compound & symmetry & theory & remark & VNi$_{2}$Zn$_{3}$–VFe$_{2}$Zn$_{3}$ mixing energy (P4/mmm endmembers as reference) [meV per atom] \\
\hline
Zn$_{3}$NiFeV & I4/mmm & LDA & doubtful: it includes the strain energy of another functional's geometry & 69.02 \\